DFT results

With HSE06 hybrid DFT, we obtain for a defect pair of Hf-site La and Hf-site Ta (LaHf–TaHf) in Hf1 O2 (space group Pca2_1) (charge +1, spin 1/2, about C1 symmetry, nucleus: Ta with 7 O at 1.93 to 2.24 Å, part of the defect, 5.1 Å from the atom with the most spin) (remark: transition-metal guests' couplings missed their lab check; a lower, rearranged state exists; the electron may be partly the host's own; the isotropic part lacks core polarization; in a test radical the isotropic part was over 25% off the all-electron value) an A_dip(¹⁸¹Ta) (A∥ = A_iso + 2A_dip) of 0.14 MHz.